DFT-HSE06 run on orthorhombic Hf3FeN (Cmcm, No. 63), iron-site gallium (GaFe), 1 of 6 replaced finished: electronic density of states near the Fermi level (within about 0.4 eV) = 0.372 states/eV per atom
DFT-HSE06 run on Sc4Te4Se (C2/m), Br substituting for Te (5-fold site), 1 in 12 finished: electronic density of states near the Fermi level (within about 0.4 eV) = 0.354 states/eV per atom
DFT (LDA) run on hexagonal Sc6CoTe2 (P-62m, No. 189), neutral tellurium on the scandium site (TeSc) (13-fold site), 27-atom supercell finished: electronic density of states near the Fermi level (within about 0.4 eV) = 1.005 states/eV per atom
r²SCAN+rVV10 run on monoclinic WOBr2I2 (C2/m, No. 12), bromine-site sulfur (SBr), 1 of 10 replaced finished: electronic density of states near the Fermi level (within about 0.4 eV) = 0.274 states/eV per atom
r²SCAN+D3(BJ) run on orthorhombic Pd13Cu3 (Amm2, No. 38), neutral palladium on the copper site (PdCu) (next to 2 Cu and 10 Pd), 32-atom supercell finished: electronic density of states near the Fermi level (within about 0.4 eV) = 1.415 states/eV per atom
DFT-HSE06 run on trigonal Mo5Cr3N8 (P3m1, No. 156), nitrogen-site sulfur (SN) (site 7 of 8), S doping level: 12.5% finished: electronic density of states near the Fermi level (within about 0.4 eV) = 0.400 states/eV per atom
DFT-PBEsol run on tetragonal Mg2Sc2Pd3Pt9 (I4/mmm, No. 139) finished: electronic density of states near the Fermi level (within about 0.4 eV) = 0.773 states/eV per atom, ΔH_mix relative to MgScPd6 (P4/mmm) and MgScPt6 (P4/mmm) = -2.305 meV per atom
DFT-PBEsol run on monoclinic La3Pd2Ni7 (C2/m, No. 12), palladium-site cobalt (CoPd), 1 of 6 replaced finished: electronic density of states near the Fermi level (within about 0.4 eV) = 0.833 states/eV per atom, spin polarization ratio near the Fermi energy = -13.39 %, M_tot per cell = 1.984 μB, maximum atom-resolved spin moment = 1.128 μB